the gas-phase ligand exchange Pt(CH3)2(CO)2 + SiH2Cl2 → Pt(CH3)Cl(CO)2 + SiH2ClCH3 | r2SCAN-D4//ωB97X-D3(BJ) (remark: not checked against measurements; part of the path wasn't followed, so the barrier may be higher) | Δ‡H at 298 K (singlet PES, referenced to separated reactants): 167.6 kJ mol⁻¹
gas-phase proton-transfer reaction MoCl₄ + HI → MoCl₃I + HCl | CCSD(T)//ωB97X-D3(BJ) (remark: the same calculation in ωB97M-V missed its lab check on activation energies; its basis overbinds saddles with such heavy atoms, so the barrier is probably too low) | 298 K activation enthalpy for the triplet channel measured from the separated-reactant asymptote: 46.1 kJ mol⁻¹
the gas-phase silylation ScCp2Cl + SiH4 → Sc(SiH3)Cp2 + HCl | ωB97M-V//ωB97X-D3(BJ) (remark: not checked against measurements; the saddle lies below the separated products) | Δ‡H at 298 K (singlet PES, referenced to separated reactants): 157.7 kJ mol⁻¹
gas-phase reaction AsH3 + NH3 → AsH2(NH2) + H2 | r2SCAN-D4//PBE0-D3(BJ) (remark: not checked against measurements; the barrier from the reactants' complex may be much higher) | single-step enthalpy barrier at 298 K from separated reactants: 227.3 kJ mol⁻¹
gas-phase reaction SnCl4 + H2S → SnCl3(SH) + HCl | ωB97M(2)//PBE0-D3(BJ) (remark: not checked against measurements; the barrier from the reactants' complex may be much higher) | single-step enthalpy barrier at 298 K from separated reactants: 81.5 kJ mol⁻¹
gas-phase proton-transfer reaction BF₃ + HCl → BClF₂ + HF | CCSD(T)//ωB97X-D3(BJ) (remark: the same calculation in ωB97M-V missed its lab check on activation energies) | Δ‡H at 298 K (singlet PES, referenced to separated reactants): 121.3 kJ mol⁻¹
gas-phase reaction InF3 + H2S → InF2(SH) + HF | PBE0-D3(BJ) (remark: not checked against measurements; the saddle lies below the separated products; the reactants first form a complex; the barrier from the reactants' complex may be much higher) | single-step enthalpy barrier at 298 K from separated reactants: -65.6 kJ mol⁻¹ | activation entropy at 298 K and 1 bar for a single step, relative to separated reactants: -142 J/(mol K)
gas-phase reaction Al(CH3CH(CH2)CH3)2(CH3) → Al(CH3CH(CH2)CH3)(CH3)2 + CH3CHCH2 | PBE0-D3(BJ) (remark: the same calculation in ωB97M-V missed its lab check on main-group barriers) | ΔH‡_298 (single step): 143.2 kJ mol⁻¹ | ΔS‡ at 298 K and 1 bar for one step: -17 J/(mol K)
the gas-phase protolysis RuOF4 + N2H4 → RuO(NH2NH)F3 + HF | PW6B95-D3(BJ)//ωB97X-D3(BJ) (remark: the same calculation in ωB97M-V missed its lab check on activation energies) | Δ‡H at 298 K (singlet PES, referenced to separated reactants): -70.8 kJ mol⁻¹
the gas-phase reaction BHF2 → BF + HF | r2SCAN-D4//PBE0-D3(BJ) (remark: the same calculation in ωB97M-V missed its lab check on main-group barriers) | ΔH‡_298 (single step): 411.3 kJ mol⁻¹
gas-phase reaction P(OtBu)3 → P(OH)(OtBu)2 + Me2C=CH2 | ωB97M-V//PBE0-D3(BJ) (remark: not checked against measurements) | ΔH^‡(298 K), single step: 211.1 kJ mol⁻¹ | ΔG^‡ for one step at 298 K, 1 bar: 206 kJ mol⁻¹ | ΔG^‡ for one step at 500 K, 1 bar: 203 kJ mol⁻¹ | ΔG^‡ for one step at 700 K, 1 bar: 201 kJ mol⁻¹
exchange reaction HfI₄(g) + SiH₂Cl₂(g) → HfClI₃(g) + SiH₂ClI(g) | CCSD(T)//ωB97X-D3(BJ) (remark: not checked against measurements; its basis overbinds saddles with such heavy atoms, so the barrier is probably too low) | Δ‡H at 298 K (singlet PES, referenced to separated reactants): 81.6 kJ mol⁻¹
the gas-phase reaction Al(CH3)3 + B(OH)(OSiH3)2 → Al(OB(OSiH3)2)(CH3)2 + CH4, second reactant: a molecular model of boron's hydroxyl; surface modeled: silica | r2SCAN-D4//ωB97X-D3(BJ) (remark: not checked against measurements) | Δ‡H at 298 K (singlet PES, referenced to separated reactants): -29.6 kJ mol⁻¹
gas-phase abstraction pathway from ZrCl₄ + CH₃ to ZrCl₃ + CH₃Cl | CCSD(T)//ωB97X-D3(BJ) (remark: the same calculation in ωB97M-V missed its lab check on activation energies; the saddle lies below the separated products; its basis overbinds saddles with such heavy atoms, so the barrier is probably too low) | activation enthalpy at 298 K relative to the separated reactants on the doublet surface: 99.4 kJ mol⁻¹
gas-phase reaction SiMe3(OEt) → SiMe3(OH) + C2H4 | r2SCAN-D4//PBE0-D3(BJ) (remark: not checked against measurements) | ΔH^‡(298 K), single step: 248.5 kJ mol⁻¹
gas-phase reaction RuCp(allyl)(CO) + H2 → RuCpH(CO) + propene | ωB97M(2)//PBE0-D3(BJ) (remark: not checked against measurements; oxidative addition wasn't searched) | single-step enthalpy barrier at 298 K from separated reactants: 200.7 kJ mol⁻¹
gas-phase reaction ScMe3 + NH3 → ScMe2(NH2) + CH4 | CCSD(T)//PBE0-D3(BJ) (remark: not checked against measurements; the reactants first form a complex; the barrier from the reactants' complex may be much higher) | single-step enthalpy barrier at 298 K from separated reactants: -68.9 kJ mol⁻¹
gas-phase reaction Y(tBu)3 → YH(tBu)2 + Me2C=CH2 | ωB97M-V//PBE0-D3(BJ) (remark: not checked against measurements; the saddle lies below the separated products) | ΔH^‡(298 K), single step: 55.1 kJ mol⁻¹ | ΔG^‡ for one step at 298 K, 1 bar: 57 kJ mol⁻¹ | ΔG^‡ for one step at 500 K, 1 bar: 58 kJ mol⁻¹ | ΔG^‡ for one step at 700 K, 1 bar: 59 kJ mol⁻¹
gas-phase reaction WBr4 + SiH4 → WHBr3 + SiH3Br | CCSD(T)//PBE0-D3(BJ) (remark: not checked against measurements; oxidative addition wasn't searched) | single-step enthalpy barrier at 298 K from separated reactants: 79.6 kJ mol⁻¹
gas-phase oxidative addition MoCp2 + SiH4 → MoH(SiH3)Cp2 | PBE0-D3(BJ)//ωB97X-D3(BJ) (remark: the same calculation in ωB97M-V missed its lab check on activation energies; spin-contaminated) | Δ‡H at 298 K (singlet PES, referenced to separated reactants): 27.7 kJ mol⁻¹
exchange reaction SiBr₄(g) + Zn(C₂H₅)₂(g) → SiBr₃CH₂CH₃(g) + Zn(C₂H₅)Br(g) | r2SCAN-D4//ωB97X-D3(BJ) (remark: not checked against measurements) | Δ‡H at 298 K (singlet PES, referenced to separated reactants): 77.7 kJ mol⁻¹
bimolecular gas-phase insertion step SiCl₂ + TiCl₄ → Ti(SiCl₃)Cl₃ | PW6B95-D3(BJ)//ωB97X-D3(BJ) (remark: the same calculation in ωB97M-V missed its lab check on activation energies; a lower saddle may exist) | Δ‡H at 298 K (singlet PES, referenced to separated reactants): -11.4 kJ mol⁻¹
gas-phase reaction SiCl(CH3)3 + SiF(OSiH3)3 → SiF(CH3)3 + SiCl(OSiH3)3, second reactant: a molecular model of a fluoride; surface modeled: silica | PBE0-D3(BJ)//ωB97X-D3(BJ) (remark: not checked against measurements) | Δ‡H at 298 K (singlet PES, referenced to separated reactants): 152.7 kJ mol⁻¹
the gas-phase reaction InH2(iPr) → InH3 + propene | ωB97M-V//PBE0-D3(BJ) (remark: not checked against measurements) | ΔH^‡(298 K), single step: 144.7 kJ mol⁻¹ | ΔG^‡ for one step at 298 K, 1 bar: 149 kJ mol⁻¹ | ΔG^‡ for one step at 500 K, 1 bar: 150 kJ mol⁻¹ | ΔG^‡ for one step at 700 K, 1 bar: 152 kJ mol⁻¹